DFT results

* PtNiAl3 (P3m1), neutral Al vacancy (site 6 of 9), 45-atom cell: rev-vdW-DF2 DOS near EF (about ±0.4 eV) 0.288 states/eV per atom